compound & space group & system & theory & remark & result \\
\hline
amorphous indium gallium zinc oxide with an atomic ratio of In:Ga:Zn = 1:3:6 & - & Zn atom (bonded to 3 O; to 4 O without the defect; 1.92 Å from the defect) at an O vacancy (charge 0; the missing O was bonded to 1 Ga and 3 Zn; nearest metals Zn at 1.7 Å, Zn at 1.7 Å, Zn at 1.9 Å, Ga at 2.1 Å and Ga at 3.3 Å) & r²SCAN & such values missed their lab check; a learned potential made the glass & zinc-67 quadrupolar coupling C_Q 17.5 MHz; quadrupolar asymmetry 0.77 \\
(001)-oriented monoclinic HfO$_{2}$ on amorphous SiO$_{2}$ & - & Si atom (bonded to 4 O at 1.58 to 1.73 Å; 2.6 Å from the defect's centre; 0.7 Å into the amorphous SiO2 from the interface) at an O vacancy (charge +2; 1.9 Å into the amorphous SiO2 from the interface) in a stack & PBEsol ΔSCF on HSE06 geometries & atoms' shifts narrowly missed their lab check; one small model of the interface; includes a wider rearrangement of the stack; the frozen core made Si's shifts 12% too large in test molecules; not converged with the cell's size & Si 2p core-level shift (CLS) referenced to the same atom in the defect-free cell 0.61 eV; Si 2p initial-state shift referenced to the same atom without the defect 0.67 eV \\
bare (-111) surface of monoclinic ZrO$_{2}$ & - & Mo atom (bonded to O and 4 Cl, and to O of the surface) of intact adsorbed MoOCl4, surface coverage 0.75 nm⁻² & PBEsol ΔSCF on r2SCAN+rVV10 geometries & not checked against measurements; partly dissociated, with a bond stretched by over 18%; less sure, as electrons probably drifted into a level that the hole pulls down; less sure for a transition metal in a compound & Mo 3d5/2 XPS chemical shift with respect to Mo bound to O and 4 Cl in gas-phase MoOCl$_{4}$ -2.34 eV \\
amorphous indium gallium zinc oxide with an atomic ratio of In:Ga:Zn = 2:1:2 & - & O atom (bonded to 3 In; 3.47 Å from the defect) at interstitial H (charge +1; as a hydroxyl; nearest metals Zn at 2.5 Å, Zn at 2.6 Å, In at 2.8 Å, In at 2.8 Å and In at 3.2 Å) & r²SCAN & not checked against measurements; a learned potential made the glass; includes a lasting rearrangement of the glass; without the cell's charged background, about 0.2 eV higher per unit of positive charge; with the core hole its sign may differ & O 1s binding energy shift in the initial-state approximation, relative to the O mean in the pristine film -0.04 eV; initial-state O 1s core-level binding energy shift relative to the same atom in the defect-free structure 0.17 eV \\
ordered Mg$_{0.125}$Zn$_{0.875}$Se & F-43m, No. 216 & $\mathrm{In_{Zn}}$, chemically ordered alloy, 4b site, 4 Se neighbors, mean bond length 2.47 Å & HSE06 + a hydrogenic model with r2SCAN's band mass & the host's gap may be too narrow; this method missed its lab check & charge-state transition level (+/0) referenced to the VBM 2.47 eV; charge-state transition level (+/0) under the CBM 0.02 eV \\
amorphous ternary oxide containing indium and gallium in a mole ratio of 1 to 5 & - & O atom (neighbours Ga at 1.80 Å (which has 4 O), Ga at 1.90 Å (5 O), In at 2.18 Å (6 O)), undefected host, quenched structure no. 4, broadening width 1 eV, energies corrected to reproduce the experimental peak in ZnO & LAK with a full core hole on r2SCAN geometries & such values missed their lab check; a learned potential made the glass & oxygen K-edge photoabsorption onset (defined by σ reaching 0.25 Mb) 532.55 eV; absorption-weighted mean photon energy ⟨E⟩ at the O K edge from 528 to 548 eV 538.66 eV; X-ray absorption peak energy E$_{p}$ (O K edge, 1st of 3 peaks) 535.2 eV; O K-edge absorption peak energy (2nd of 3 peaks) 542.0 eV; O K-edge absorption peak energy (3rd of 3 peaks) 546.2 eV \\
Mo2N deposited by thermal ALD (Mo(CO)6 pulse, then NH3 pulse) on Mo/N-terminated β-Mo2N(001) & - & doses: 10 Pa for 2 s then 100 Pa for 10 s, with 5 s purges & a mean-field microkinetic model on rev-vdW-DF2 (worse than guessing on published processes) & this model missed its lab check; the model lacks some of a nitride's states, so a lack of growth may be false; growth from the precursor alone may be false; the model has no sink for the precursor's carbon, so any that stays limits growth; saturation is unsure, as dense layers rebuild the surface; no growth of Mo2N, with solid C favoured; that may be false, as this functional puts deposition too far uphill & net Mo atom uptake per ALD cycle at 100 °C 0.00 atoms/nm²; net N atom uptake per ALD cycle at 100 °C 0.00 atoms/nm²; net Mo atom uptake per ALD cycle at 200 °C 0.00 atoms/nm²; net N atom uptake per ALD cycle at 200 °C 0.00 atoms/nm² \\
O vacancy near an interface of the Al$_{2}$O$_{3}$/SiO$_{2}$/Si(001) stack & - & 1.4 Å into amorphous SiO$_{2}$ from interface 4, the lower (001) face of Si against SiO$_{2}$, site bonded to 2 Si & HSE & one site in one model; one charge is only metastable; includes a wider rearrangement of the stack; this method missed its lab check & ε(+2/0) − E$_{VBM}$, Si -0.16 eV; depth of the (+2/0) transition level below the Si conduction band edge 1.28 eV; thermodynamic charge-state transition energy (+2/0) measured from the valence band top of amorphous Al$_{2}$O$_{3}$ 3.01 eV; thermodynamic transition level (+2/0), energy below the conduction band minimum of amorphous Al$_{2}$O$_{3}$ 2.43 eV; thermodynamic charge-state transition energy (+2/0) measured from the valence band top of amorphous SiO$_{2}$ 3.50 eV; thermodynamic transition level (+2/0), energy below the conduction band minimum of amorphous SiO$_{2}$ 3.98 eV \\
SiH$_{2}$Cl$_{2}$* → SiH$_{2}$Cl* + Cl* on Si-terminated PtSi(011) (b < a < c) with 5.1 F nm⁻² preadsorbed & - & 1.58 nm² of surface per periodic cell & rev-vdW-DF2 & this method missed its lab check on clean surfaces' barriers; the surface itself rearranges; the layer rearranges into a higher form than its reference, and a lower one may exist & E$_{TS}$ − E(separately adsorbed products) 0.85 eV \\
reaction in water in which H$_{2}$O$_{2}$ oxidizes the Si–C bond of Si(OH)$_{2}$F-CH$_{3}$ (a molecular model of an organosilicate low-k material) & - & with 3 more explicit water molecules and 1 mol dm⁻³ etchant, oxidation in more than one step, not the most favourable route found & DLPNO-CCSD(T)/CBS//B3LYP-D4 plus ωB97M-V/SMD solvation & this method missed its lab check & Δ‡G at 25 °C (greatest increase from the reactants or any preceding local minimum) 160.3 kJ mol⁻¹ \\
CaSi & Cmcm, No. 63 & randomly distributed substitutional Si on Ca sites, c = 6.2/100 per lattice site, or 12% relative to Ca sites only & r2SCAN on PBEsol geometries & many defects may have changed form on relaxing & approximate relative contribution of calcium to the PDOS at E$_{F}$ 51 %; approximate relative contribution of silicon to the PDOS at E$_{F}$ 49 % \\
w-AlN & - & ($\mathrm{Be_{Al}}$–$\mathrm{Vac_{Al}}$) defect complex, charge -1, spin 3/2, about Cs symmetry, nucleus: Al with 4 N at 1.87 to 1.91 Å, 1.87 Å from the atom with the most spin, mean of 2 alike & PBEsol on HSE06 geometries & a state with opposed spins is lower; the ground state is unsure; the sign means little, as η is near 1 & aluminum-27 nuclear quadrupole coupling eQV_zz/h 4.66 MHz \\
reaction Mo((CH3)3CN)2(N(CH3)2)2* → Mo((CH3)3CN)2(N(CH3)2)* + N(CH3)2* on Si-terminated tetragonal MoSi2(112) precovered with 1.8 (CH3)3CN per nm² & - & 1.65 nm² of surface per periodic cell & harmonic transition-state theory on optB88-vdW//rev-vdW-DF2 & the same calculation in rev-vdW-DF2 missed its lab check on clean surfaces' barriers; the barrier may be far too high, as the path may not begin at the reactant's lowest pose; the surface itself rearranges; the layer rearranges into a higher form than its reference, and a lower one may exist; may be too fast, as any rise to the separated fragments isn't counted & log10 of the reactive sticking probability at 300 °C, assuming no blocking by the layer -6.6 \\
diamond cubic Si & Fd-3m, No. 227 & ($\mathrm{As_{Si}}$–$\mathrm{Pt_{Si}}$) defect complex, most stable configuration of each charge state & r²SCAN & - & minimum principal component of the elastic dipole tensor, charge state +1, Fermi level at the valence band maximum (positive for expansion) -5.6 eV; P$_{2}$ (principal elastic dipole components ordered P$_{1}$ ≤ P$_{2}$ ≤ P$_{3}$, positive = expansive), q = +1, E$_{F}$ = E$_{VBM}$ -5.6 eV; largest elastic dipole eigenvalue at charge +1, Fermi energy at the valence-band maximum (positive if the lattice expands) 12.1 eV \\
IrSi & Pnma, No. 62 & Cr diffusing by the vacancy mechanism, Ir-site species + V_Ir pair, cell setting with b < a < c & r²SCAN & not checked against measurements; activation energies built on it missed their lab check & energy barrier for migration parallel to [010] 3.18 eV; E$_{m}$ (3D), upper bound 3.21 eV; highest transition-state energy among the impurity hops, referenced to the ground-state impurity–vacancy complex 3.18 eV \\
4H-SiC & - & $\mathrm{Ru_{i}}$, overall spin moment 0 μB when the defect charge is 0, 1 μB when it is -1 & HSE & one charge is never the lowest (negative U) & charge-state transition level (0/-) referenced to the VBM 2.18 eV; charge-state transition level (0/-) under the CBM 0.96 eV \\
[Pt(C$_{2}$H$_{3}$O$_{2}$)$_{2}$(H$_{2}$O)$_{2}$](aq) & - & square planar, singlet, ligand bound by 2 carboxyl O; ligand, in any protonation state: acetate & B3LYP-D4/C-PCM with no outer waters & - & highest normal-mode frequency (harmonic) 3747 cm-1 \\
hydrogen interstitial defect in amorphous In-Hf-Zn oxide of metal composition In:Hf:Zn = 3:1:2 & - & q = -1, hydroxyl site: O coordinated by In (2.15 Å), In (2.20 Å), Hf (2.33 Å), next O 1.72 Å away from H & r²SCAN & a learned potential made the glass; this method's wavenumbers just missed their lab check & harmonic ν(O-H) 3142 cm-1; interatomic distance of the O–H bond 0.992 Å; Bader charge on H 0.61 e \\
C & Fd-3m & Be on C's site next to Si on C's site, in its lowest form at each charge & DD-r2SCAN & - & minimum principal component of the elastic dipole tensor, charge state -1, Fermi level at the valence band maximum (positive for expansion) 19.6 eV; P$_{2}$ (principal elastic dipole components ordered P$_{1}$ ≤ P$_{2}$ ≤ P$_{3}$, positive = expansive), q = -1, E$_{F}$ = E$_{VBM}$ 40.3 eV; largest elastic dipole eigenvalue at charge -1, Fermi energy at the valence-band maximum (positive if the lattice expands) 40.3 eV \\
hydroxylated (0001) surface of hexagonal La$_{2}$O$_{3}$ with 10.0 OH groups per nm² & - & N atom (in C6H17N2OZr; bonded to 2 C and Zr; one of 2 alike) of the adsorbed product of the step O-Zr(NEtMe)3* + H2O → O-Zr(NEtMe)2(OH)* + HNEtMe (earlier: Zr(NEtMe)4 binds at O-H and loses NEtMe as HNEtMe), surface coverage 0.83 nm⁻² & r2SCAN on r2SCAN+rVV10 geometries & one of several forms of this termination; the surface is metastable, as it has a lower form; the product may have lower forms & ground-state Bader charge of N -1.31 e; highest minus lowest initial-state N 1s core-level shift (CLS) among like atoms 0.08 eV \\
a single Sb adatom on bare α-Al2O3(0001) & - & - & transition-state theory on r2SCAN+rVV10 & this method missed its lab check on barriers & adatom hop rate per path along the easy diffusion direction at 25 °C 250 s⁻¹; adatom hop rate per path along the easy diffusion direction at 100 °C 24000 s⁻¹; adatom hop rate per path along the easy diffusion direction at 250 °C 4.4e+06 s⁻¹; adatom hop rate per path along the easy diffusion direction at 400 °C 7.8e+07 s⁻¹ \\
amorphous ternary oxide containing indium and gallium in a mole ratio of 2 to 1 & - & O atom (neighbours Ga at 1.86 Å (which has 4 O), In at 2.16 Å (6 O), In at 2.16 Å (6 O)), lower-energy rearrangement of defect-free quenched sample 1, with a broadening of 1 eV, photon energies calibrated to the peak measured for ZnO & r2SCAN with a full core hole & such values missed their lab check; a learned potential made the glass & photon energy of the 5th of 5 absorption maxima at the oxygen K edge 546.5 eV \\
cubic Y$_{2}$O$_{3}$ & - & ($\mathrm{F_{O}}$–$\mathrm{Zr_{Y}}$) defect complex, charge +1, spin 1/2, on the Y site with 6 O at a mean 2.28 Å, about C1 symmetry, nucleus: O with 1 Zr at 2.06 Å and 3 Y at 2.27 to 2.33 Å, 2.06 Å from the atom with the most spin & r2SCAN on HSE06 geometries & in a test radical the isotropic part was over 25% off the all-electron value & isotropic ¹⁷O hyperfine constant A$_{iso}$ -15.2 MHz; anisotropic ¹⁷O hyperfine coupling constant b (A∥ = a + 2b) -6.21 MHz \\
amorphous ternary oxide containing gallium and zinc in a mole ratio of 5 to 1 & - & Ga atom (bonded to 4 O; 3.43 Å from the defect) at interstitial H (charge -1; as a hydroxyl; nearest metals Ga at 2.5 Å, Zn at 2.5 Å, Ga at 2.6 Å, Ga at 2.7 Å and Ga at 2.9 Å) & r²SCAN & not checked against measurements; a learned potential made the glass; metals trap two of the electrons; without the cell's charged background, about 0.2 eV higher per unit of positive charge; with the core hole its sign may differ & Ga 1s binding energy shift in the initial-state approximation, relative to the Ga mean in the pristine film 0.15 eV; initial-state Ga 1s core-level binding energy shift relative to the same atom in the defect-free structure 0.11 eV \\